Computed values

| Crystal | Space group | Case | Theory | Volume [Å³ per atom] |
|---|---|---|---|---|
| monoclinic ZrTiPt₂Si₄ | Pm, no. 6 | biaxially strained by -1.5% in the (010) plane | PET-MAD-S 1.6 (machine-learned potential) | 14.9 |